Task: estimate the GGA-PBE result for Zn6SeTe5 in P-3m1, No. 164.
Answer: volume 23.7 Å³/atom

Task: estimate the GFN1-xTB (tight binding) result for 1T-TiSe2 (4 GPa) (remark: doubtful: it relaxed to a cell whose proportions differ from the given one's by over 8%).
Answer: lowest optical phonon at the zone centre (negative if imaginary) 135.0 cm⁻¹

Task: estimate the PET-OMat-S (machine-learned potential) result for PbGe in F-43m (on the lattice of PbSn) (remark: without LO-TO splitting).
Answer: highest zone-center phonon frequency 126 cm-1

Q: What does PBE+U give for Cd3Mn2O7 in I4/mmm?
A: The theoretical gap between filled and empty bands at the mesh's k-points, which can be wider than the band gap (0 if under 0.1 eV) is 0.38 eV.